crystal; symmetry; case; method; calculated band gap [eV]
HgSnBi2; Fm-3m; (110) surface, 10.8 Å film; HSE06; 0.00